DFT results

Q: What does DFT-r2SCAN give for Mg6MoTe35O78 (P1)?
A: The density is 5.73 g/cm^3, the energy above the lowest-energy combination of other phases is 17 meV atom⁻¹ and the crystal binding energy relative to isolated atoms is 3.93 eV per atom.